Calculated properties

We ran HSE06 ΔSCF on r²SCAN+rVV10 geometries on a surface In atom (bonded to 4 O; 0.7 Å below the adsorbate-free surface's top heavy atom) beside reacted GaEt3 (split into C4H10Ga (on O) and C2H5 (on Ga)) on pristine surface of amorphous InGaZnO4 (θ = 0.86 nm⁻²) (remark: its lab check passed, but had no case like this; one small patch, and a learned potential made the glass; other products may be lower) and found that its In 3d5/2 chemical shift referenced to the substrate's own In 3d5/2 line is 0.28 eV.